DFT results

tetragonal LaNiSb2 [I4/mmm, no. 139] / r2SCAN / n(Sb 5s) per atom summed over filled states: 1.6 / DOS-weighted average of E − EF over occupied Sb 5s states: -9.51 eV / n(Sb 5p) per atom summed over filled states: 3.5 / DOS-weighted average of E − EF over occupied Sb 5p states: -2.95 eV
tetragonal PaCo2Ni [P4/mmm, no. 123] / r2SCAN / n(Ni 3d) per atom summed over filled states: 8.8 / DOS-weighted average of E − EF over occupied Ni 3d states: -2.47 eV
cubic RhSbTe [P2_13, no. 198] / r2SCAN / n(Rh 4d) per atom summed over filled states: 8.4 / band center ε_4d − E_VBM of occupied Rh states: -2.54 eV / n(Sb 5s) per atom summed over filled states: 1.7 / band center ε_5s − E_VBM of occupied Sb states: -9.14 eV / n(Sb 5p) per atom summed over filled states: 3.1 / band center ε_5p − E_VBM of occupied Sb states: -3.07 eV
orthorhombic Mg2Cu4Ga3 [Cmce, no. 64] / r2SCAN / n(Cu 3d) per atom summed over filled states: 9.7 / DOS-weighted average of E − EF over occupied Cu 3d states: -3.51 eV / n(Ga 4s) per atom summed over filled states: 1.3 / DOS-weighted average of E − EF over occupied Ga 4s states: -6.84 eV / n(Ga 4p) per atom summed over filled states: 2.9 / DOS-weighted average of E − EF over occupied Ga 4p states: -3.48 eV
monoclinic SrMgBr4 [P2/m, no. 10] / r2SCAN+rVV10 / n(Br 4p) per atom summed over filled states: 5.7 / band center ε_4p − E_VBM of occupied Br states: -1.39 eV
tetragonal Sc2Mg2IrIn6 [P4/mmm, no. 123] / r2SCAN / n(In 5p) per atom summed over filled states: 2.4 / DOS-weighted average of E − EF over occupied In 5p states: -3.07 eV
tetragonal LiNiAlF6 [P4_2nm, no. 102] / r2SCAN+U / n(Ni 3d) per atom summed over filled states: 8.1 / band center ε_3d − E_VBM of occupied Ni states: -1.35 eV / n(Al 3p) per atom summed over filled states: 0.5 / band center ε_3p − E_VBM of occupied Al states: -4.25 eV / n(F 2p) per atom summed over filled states: 5.7 / band center ε_2p − E_VBM of occupied F states: -2.91 eV
cubic Sr6Bi2NS [Fm-3m, no. 225] / r2SCAN+rVV10 / n(Bi 6s) per atom summed over filled states: 1.9 / DOS-weighted average of E − EF over occupied Bi 6s states: -11.38 eV / n(Bi 6p) per atom summed over filled states: 4.8 / DOS-weighted average of E − EF over occupied Bi 6p states: -2.90 eV / n(N 2p) per atom summed over filled states: 4.9 / DOS-weighted average of E − EF over occupied N 2p states: -3.18 eV
Ni6SnTe2 [I4mm] / r2SCAN / n(Ni 3d) per atom summed over filled states: 8.9 / DOS-weighted average of E − EF over occupied Ni 3d states: -1.91 eV / n(Sn 5s) per atom summed over filled states: 1.4 / DOS-weighted average of E − EF over occupied Sn 5s states: -8.88 eV / n(Sn 5p) per atom summed over filled states: 3.1 / DOS-weighted average of E − EF over occupied Sn 5p states: -4.53 eV
farringtonite-type Co3(PO4)2 / r2SCAN+U / n(Co 3d) per atom summed over filled states: 7.2 / band center ε_3d − E_VBM of occupied Co states: -2.50 eV / n(P 3p) per atom summed over filled states: 1.0 / band center ε_3p − E_VBM of occupied P states: -6.01 eV / n(O 2p) per atom summed over filled states: 5.1 / band center ε_2p − E_VBM of occupied O states: -3.84 eV
triclinic C16H20CaO12P2 [P-1, no. 2] / r2SCAN+rVV10 / n(H 1s) per atom summed over filled states: 0.6 / band center ε_1s − E_VBM of occupied H states: -5.62 eV / n(C 2p) per atom summed over filled states: 2.8 / band center ε_2p − E_VBM of occupied C states: -4.20 eV / n(P 3p) per atom summed over filled states: 1.2 / band center ε_3p − E_VBM of occupied P states: -5.41 eV
cubic Sc3Mg5 [Im-3m, no. 229] / r2SCAN / n(Sc 3d) per atom summed over filled states: 2.1 / DOS-weighted average of E − EF over occupied Sc 3d states: -1.00 eV